DFT results

cubic Nb₆SnTe [Pm3̄, #200] by r2SCAN+rVV10 -> bulk modulus 181 GPa
Sr2TiTaO6 [Fm-3m] by r2SCAN -> bulk modulus 188 GPa
orthorhombic Cu₂NiTiO₄ [Pbcm, #57] by r2SCAN+U -> bulk modulus 154 GPa
monoclinic KCaLa(O₂)F₄ [Cm, #8] by PBEsol -> bulk modulus 49 GPa
tetragonal In₄As₃Te [I4̄2m, #121] by r2SCAN+rVV10 -> bulk modulus 46 GPa
monoclinic Pd₂PtP₄S₂ [P2₁/c, #14] by r2SCAN+rVV10 -> bulk modulus 85 GPa
trigonal zinc titanium nitride [P3m1, #156] by PBEsol -> bulk modulus 210 GPa
trigonal InGa₂AlS₄ [P3m1, #156] by r2SCAN -> bulk modulus 25 GPa
perovskite-type CdVO₃ by r2SCAN+U -> bulk modulus 200 GPa
wurtz-stannite Cu₂CdSiS₄ by r2SCAN -> bulk modulus 80 GPa
TlBa3N3 [P63/m] by r2SCAN -> bulk modulus 54 GPa
rhombohedral FeCrO₂(OH)₂ [R3m, #160] by r2SCAN+rVV10 -> bulk modulus 117 GPa